{"compound": "CuIn3Sb2Te2", "space_group": "P-4m2", "system": "electrons", "method": "r2SCAN + spin-orbit coupling", "remark": "The undoped crystal's own electrons and holes change the coefficient by 10 μV/K or more up to 10¹⁸ per cm³ at 600 K and up to 10¹⁹ at 900 K, and the second set's often at heavier doping and lower temperature too. Those values hang on the gap, and on giving electrons and holes the same relaxation time. r2SCAN usually makes a gap too narrow", "thermopower S with 1e+18 carriers/cm³ at 900 K [uV/K]": -116, "thermopower S with 1e+19 carriers/cm³ at 900 K [uV/K]": -157, "thermopower S with 1e+20 carriers/cm³ at 900 K [uV/K]": -135}